crystal	symmetry	method	remark	mixing enthalpy with respect to Cmcm YSi and Cmcm LuSi [meV atom⁻¹]
Lu3Si4Y	Cm	BLYP	doubtful: it includes the strain energy of another functional's geometry	5.050